Computed values

Formula	Symmetry	Theory	V/N [Å³/atom]
HfV4C3	P63/mmc	PBEsol	11